Calculated properties

Calculations on Ba4N2HCl (space group R-3m) with r2SCAN+D3(BJ)-ATM yield a mh* (harmonic average over directions) of 1.531 m_0.